{"compound": "MoCo2Al", "space_group": "P4/mmm", "method": "DFT (LDA)", "theoretical band gap [eV]": 0.00}
{"compound": "ordered Al0.25Ga0.75N", "space_group": "P3m1", "system": "[11-20] axis strained uniaxially by -2.25%", "method": "HSE06@PBE", "theoretical band gap [eV]": 3.59, "experiment": "Al0.25Ga0.75N (alloy): optical gap = 4.2 eV (film, nanostructure, 10 K, approximate absorption edge, waveguide layer in GaN quantum dot heterostructure, photoluminescence excitation)"}
{"compound": "SrAgMnAs2", "space_group": "I-4m2", "system": "on the lattice of SrCuMnAs2", "method": "DFT-r2SCAN", "theoretical band gap [eV]": 0.00}
{"compound": "D022 VNi3", "system": "[001] axis strained uniaxially by -0.5%", "method": "DFT-PBEsol", "theoretical band gap [eV]": 0.00}